| compound | symmetry | system | theory | remark | calculated energy gap [eV] |
|---|---|---|---|---|---|
| Cu4AlInS6 | Cm | +2% uniaxial strain along [001], other dimensions held | HSE06 | - | 0.00 |
| Pd3In | #221 | -0.8% [111] uniaxial strain | HSE06 | - | 0.00 |
| SrYAuS3 | #63 | - | GW (G0W0 from r²SCAN) | - | 2.62 |
| Sn5SSe3Te | I4mm | -2% uniaxial strain along [001] | HSE06 | doubtful: the gap is so narrow that the bands may be crossed or inverted | 0.10 |
| MgTiPd4 | Cmmm | on the lattice of MgTiAu4 | r²SCAN+SOC | - | 0.00 |
| SrLa2Cu3Ag3 | P-62m | -0.8% uniaxial strain along [11-20] | TASK | - | 0.00 |
| Zr3Ni3Al2Ga | #38 | - | WC | - | 0.00 |
| Nb2Ag | #129 | - | r²SCAN+rVV10 | - | 0.00 |